crystal & space group & system & functional & remark & result \\
\hline
orthorhombic Be$_{2}$PN$_{3}$ & Cmc2$_{1}$, #36 & V$_\text{N}$ center, site 8b at 0.16 0.17 0.38 & HSE06 hybrid DFT & further charges may be stable & (-1/-3) thermodynamic transition level above the valence band edge 4.96 eV; (-1/-3) thermodynamic transition level below the conduction band edge 1.37 eV \\
baddeleyite (ZrO$_{2}$) & - & Al$_\text{Zr}$–Ga$_\text{Zr}$ center & HSE06 hybrid DFT & - & metastable (0/-1) thermodynamic transition level above the valence band edge 2.14 eV; metastable (0/-1) thermodynamic transition level below the conduction band edge 3.06 eV; metastable (-1/-2) thermodynamic transition level above the valence band edge 1.17 eV; metastable (-1/-2) thermodynamic transition level below the conduction band edge 4.04 eV \\
hexagonal BaPd$_{3}$Cu$_{2}$ & P6/mmm, #191 & (10-10) face, outermost layer BaPd, subsurface Cu & r2SCAN meta-GGA & - & work function φ 2.84 eV \\
corundum (Al$_{2}$O$_{3}$) & - & C$_\text{Al}$–C$_\text{O}$ center & HSE06 hybrid DFT & a level of C_Al–C_O may be missing; shallow levels aren't counted & lowest stable charge state -3 e \\
monoclinic MgHf$_{5}$N$_{6}$ & C2/m, #12 & - & r2SCAN meta-GGA & - & cell volume per atom 11.4 Å3/atom \\
monoclinic As$_{2}$SeS$_{2}$ & P2$_{1}$/c, #14 & (110) face, outermost layer As, subsurface Se, from the bulk band edges & r2SCAN+rVV10 & - & IP 5.48 eV \\
trigonal GeSb$_{4}$Te$_{4}$ & P-3m1, #164 & (10-11) face, outermost layer Te, subsurface Sb and Te & r2SCAN+rVV10 & - & surface formation energy 0.47 J m⁻² \\
monoclinic Cu$_{2}$CdSnSe$_{3}$S & Cm, #8 & H$_\text{i}$ center & HSE06 hybrid DFT & - & (+1/0) thermodynamic transition level above the valence band edge 0.74 eV; (+1/0) thermodynamic transition level below the conduction band edge 0.00 eV \\
NiMnS4 & C2/m & - & r2SCAN+rVV10 & - & nearest-neighbour bond length d(Ni–S) 2.27 angstrom; nearest-neighbour bond length d(Mn–S) 2.32 angstrom \\
Sr2Ga & I4/mmm & - & r2SCAN+rVV10 & - & lattice strain on going from bulk to free-standing monolayer -0.4 %; layer-to-layer distance in the crystal 7.15 angstrom; distance of closest approach between atoms of different layers 4.45 angstrom \\
rhombohedral NiRhF$_{6}$ & R-3, #148 & (01-12) face, outermost layer half a plane of F, subsurface 2 F and NiRh, from the bulk band edges & r2SCAN meta-GGA & - & CBM depth below vacuum 8.07 eV \\
orthorhombic Ca$_{2}$Al$_{2}$Sn$_{2}$O$_{9}$ & Pbcn, #60 & V$_\text{O}$ center, site 8d at 0.01 0.23 0.93, in the growth that favours it most & r2SCAN with HSE06 band edges & further charges may be stable & defect formation energy at mid-gap 0.70 eV \\